Calculated properties

ScBiFe2O6 in R3, at 3 GPa
functional: GGA-PBE
cell parameter a: 5.387 angstrom
c-axis length: 13.91 angstrom
mass density: 6.580 g/cm^3
average nearest-neighbour interatomic distance: 2.007 angstrom
average distance from the Sc site to its 6 nearest neighbors: 2.140 angstrom

barium strontium tantalum oxide Ba3SrTa2O9 in P-3m1, No. 164, -1.6% biaxial strain in the (11-20) plane
functional: PET-MAD-S 1.6 (machine-learned potential)
energy relative to the unstrained structure: 5.199 meV per atom
⟨σ_∥⟩ (tension positive): -3.497 GPa

NbMo2S3Se3 in P3m1
functional: GFN1-xTB (tight binding)
remark: doubtful: it relaxed to a cell whose proportions differ from the given one's by over 8%; without LO-TO splitting
highest Γ-point phonon frequency: 365 cm^-1

ordered Ga0.2Al0.8P in Imm2, No. 44, on the lattice of GaAl4As5
functional: PBE0@PBE
calculated minimum vertical band gap: 3.123 eV

ordered AlP0.4As0.6 in R3m, No. 160
functional: LDA
m_h* (harmonic average over directions): 0.285 m_e

ordered Mg0.25Cd0.5Zn0.25Se in I-4, No. 82
functional: PET-OMAD-S+D3(BJ) (machine-learned potential)
second-order elastic constant C44: 22.90 GPa
VRH Poisson's ratio: 0.370
polycrystalline longitudinal sound velocity: 3.886 km s⁻¹
polycrystalline transverse sound velocity: 1.763 km s⁻¹
θ_D^el: 201.7 K

ordered Ta0.5Nb0.5B in Amm2, No. 38, +3% uniaxial strain along [100], other dimensions held
functional: GGA-PBE
average DOS within approximately ±0.2 eV of the Fermi level: 0.226 states/eV per atom
energy relative to the unstrained structure: 16.00 meV per atom
applied uniaxial stress (σ > 0 for tension): 14.68 GPa

ordered Hf0.5Zr0.5Ni3 in P-6m2, No. 187
functional: GGA-PBEsol
heat of formation: -0.52 eV per atom